YbAgRuSi2 in F222
functional: LDA
remark: doubtful: it includes the strain energy of another functional's geometry
energy of mixing from YbRu2Si2 and YbAg2Si2 in the I4/mmm structure: 91.10 meV/atom